Simulation summary

* In3Ga2AsSb4 [R3m]: SCAN computed E_gap 0.00 eV